formula & case & theory & remark & Br-Cu distance of the target bond in the product [angstrom] \\
\hline
CuCl(110) surface & ligand transfer Cl* + BBr3 → Br* + BClBr2, which hands Br to a top Cu atom (originally bonded to 3 Cl), 1.60 nm² cell & r2SCAN+rVV10 & the ligand ends on another atom; the whole slab distorted, so it may not be the real surface & 3.18 \\